crystal & symmetry & system & theory & remark & result & measured \\
\hline
HfTi3Si4 & Pmmm & - & MACE-MPA-0 (machine-learned potential) & - & cell volume per atom 15.2 Å³ per atom & - \\
galena (PbS) & Fm-3m & (110) surface, 4.2 Å film & PBEsol & - & E$_{vac}$ − E$_{CBM}$ 3.11 eV & PbS (Fm-3m): electron affinity = 4.6 eV (300 K) \\
orthorhombic In$_{3}$NAs$_{2}$ & Imm2 & - & PBE & - & calculated energy band gap 0.00 eV & - \\
monoclinic ordered HfSe$_{0.75}$S$_{1.25}$ & Cm & 2D form, layer count 2 & PBE+D3(BJ) & - & ⟨d$_{NN}$⟩ 2.569 Å; geometric thickness (center to center of the outermost atoms) 9.196 Å; mean interlayer d-spacing 5.955 Å & - \\
γ′-Pt$_{3}$Al & - & (111)-oriented surface, 8.9-Å-thick slab & PBE & doubtful: it includes the strain energy of another functional's geometry & surface energy γ 1.75 J/m^2 & - \\
orthorhombic PtAgCuZn & Pmm2 & - & optB86b-vdW & doubtful: it includes the strain energy of another functional's geometry & ΔE$_{f}$ -0.12 eV per atom & - \\
trigonal Sb$_{2}$STe$_{2}$ & P3m1 & phosphorus incorporated on the sulfur sublattice (site 2 of 3), 1-in-9 replacement & PBE+D3(BJ) & - & calculated electronic gap between occupied and empty levels 0.000 eV & - \\
rhombohedral Al$_{2}$CS & R3m & (11$\bar{2}$0)-oriented surface, 3.5-Å-thick slab & r²SCAN+D3(BJ) & - & calculated energy band gap 2.22 eV & - \\